Computed values

Crystal	Symmetry	System	Functional	Remark	E_f [eV]
gallium aluminum oxide GaAlO3	R32, #155	neutral Ga vacancy, 40-atom host supercell, chemical potentials taken from the elemental phases	DFT-PBE	-	8.40
ordered MnSe0.5Te0.5	Cm, #8	neutral Se vacancy, 32-atom host supercell, chemical potentials taken from the elemental phases	r²SCAN+rVV10	doubtful: it includes the strain energy of another functional's geometry	4.23
ordered Ge0.5Si0.5O2	C2221, #20	neutral Li in an interstitial position, 24-atom host supercell, chemical potentials taken from the elemental phases	DFT (LDA)	doubtful: it includes the strain energy of another functional's geometry	-0.88
intermetallic KAu4Sn2	I4/mcm, #140	neutral Sn vacancy, 28-atom host supercell, chemical potentials taken from the elemental phases	DFT-PBE	-	1.16
rock-salt PbSe	-	neutral H in an interstitial position, 32-atom host supercell, Se-rich regime	DFT-PBE	doubtful	1.08
Co2Ni3Al5	Cmmm	neutral Al-on-Ni antisite (site 1 of 2), 40-atom cell, from the pure elements	DFT (LDA)	doubtful: it includes the strain energy of another functional's geometry	1.45
lithium chloride LiCl	Immm, #71	neutral Xe in an interstitial position, Li-rich chemical potentials, 32 atoms per supercell, biaxial ε∥ = -2% in (110)	DFT-PBEsol	-	5.71
ordered InTe0.25Se0.5S0.25	R3m, #160	neutral In vacancy (site 3 of 4), 32-atom host supercell, chemical potentials taken from the elemental phases	MACE-MPA-0 (machine-learned potential)	doubtful: it includes the strain energy of another functional's geometry	1.56